We ran GGA-PBEsol on the (1 0 0) face of monoclinic Ni4WHf (space group C2/m) (d_slab = 11.7 Å) and found that its average distance from each atom to its closest neighbor is 2.506 angstrom, its film thickness (nucleus to nucleus) is 10.28 angstrom and its shortest interatomic distance is 2.447 angstrom.